Computed values

PBEsol gives Zn segregated at the Σ3 (112)[1-10] symmetric tilt grain boundary in fcc Rh (areal solute density 1/0.71 nm⁻²) (remark: only its sign in r2SCAN was checked against measurements) a Rice-Wang change in work of separation per solute atom, solute at its most stable site on either fracture surface (negative if embrittling) of -0.75 eV.